DFT results

Crystal  Symmetry  System  Method  Result  expt.
TlPbI3  Pm-3m  at 6 GPa  PBE  length of lattice vector a 5.872 Å; ρ 6.497 g/cm3; average nearest-neighbor distance ⟨dNN⟩ 3.179 Å; minimum first-shell distance around I 2.936 Å; maximum first-shell I–neighbour separation r_max 2.936 Å; dilatation ΔV/V -20.43 %  TlPbI3 (Cmcm) at ambient pressure: density 6.39 g/cm³ (single crystal)
15R-ZnS  R3m  -  MACE-MPA-0 (machine-learned potential)  energy difference ΔE with respect to the P3m1 phase 0.70 meV per atom  -